With r2SCAN meta-GGA, we obtain for a (11-20) film of ordered Ba₀.₈Ca₀.₂Te (about 10 Å thick ({110} on the underlying cubic axes), with Sr for the outermost Ba) an IP of 4.50 eV.
With HSE06 hybrid DFT, we obtain for a LiCaAs(001) slab [Pnma] (11.8 Å film) an IP of 2.91 eV.
Calculations on a SrZn₂F₆(112̄0) slab [P3̄1m] (10.6 Å film) with HSE06 hybrid DFT yield an IP of 9.35 eV.
With DFT-LDA, we obtain for a ZnBi₂O₆(112̄0) slab [P3̄1m] (8.2 Å film) an IP of 7.95 eV.
With HISS+SOC, we obtain for a (010) film of SrYAuSe3 (about 8 Å thick (on the ordered crystal's own axes), with Te for the outermost Se) an IP of 5.77 eV.
Calculations on a Cs₄TeHI(100) slab [I4mm] (14.1 Å film) with HSEsol yield an IP of 3.10 eV.
With HSE12, we obtain for a KFeAgF₆(100) slab [C2] (8.8 Å film) an IP of 9.32 eV.
Calculations on a Na₂ScO₆I(112̄0) slab [R3̄] (5.5 Å film) with DFT (PBEsol) yield an IP of 5.65 eV.
Calculations on a rutile HfO₂(001) slab (8.0 Å film) with DFT (PBEsol) yield an IP of 5.23 eV.
Calculations on a sheet of MgI2 [R-3m] (2 layers) with r2SCAN+D3(BJ) yield an IP of 6.72 eV.
Calculations on an ordered Ba₀.₅Ca₀.₅O(010) slab [Pnma] (3.7 Å film) with r2SCAN+rVV10 yield an IP of 2.43 eV.
With GAM, we obtain for the (010) surface of Pb2Cd2S3Te [Cm] (4.1 Å film) an IP of 5.18 eV.